Simulation summary

NbPd2 [I4/mmm, No. 139] / r²SCAN / unscreened plasma energy of free electrons: 4.32 eV / least unscreened plasma energy over polarisations: 4.20 eV / lowest plasmon: 10.20 eV / sunlight absorbed by an opaque piece: 48 % / daylight through a 10 nm film: 19 % / width of hyperbolic range: 0.00 eV